DFT results

| Crystal | System | Method | Remark | Outward kinetic energy left to the H2O once it has escaped (estimated after a recoil of 0.8502 eV) [eV] |
|---|---|---|---|---|
| siloxane-reconstructed bare α-quartz SiO2(0001) after addition of HF at 7.0 nm⁻² | recoil ejection of H2O from the surface, H2O kicked as a whole along the outward surface normal, no covalent bonds to the surface, O 0.60 Å below the highest atom, 1.44 nm² cell, 0 K | r2SCAN molecular dynamics | not checked against measurements; may be off, as the trajectory didn't conserve energy well | 0.03 |